Calculated properties

PBE0-D3(BJ) on r²SCAN+rVV10 geometries run on Si28B6P4O75 glass (a borophosphosilicate with Si, B and P in the atomic proportions 14:3:2), one Ne atom, lowest-energy solute site in one amorphous cell, centred 2.86 Å from the nearest atom of the solute-free host, minimum solute–host separation r(Ne–O) = 2.88 Å (remark: not checked against measurements; the glass is a bond-switching model) finished: ΔE_sol (free gas → dissolved state, negative if exothermic) = -0.08 eV
r²SCAN+rVV10 on rescaled r²SCAN geometries run on dinickel silicide (space group Pnma), carbon trapped by the nickel vacancy, energetically most favorable Ni site, C adjacent to 3 Ni and 3 Si, including the cost of creating the vacancy, CH4 as C source with H2 as by-product, elemental Ni reference (remark: not checked against measurements) finished: solution energy without ZPE correction = 4.88 eV, solution energy including r2SCAN zero-point energy = 4.31 eV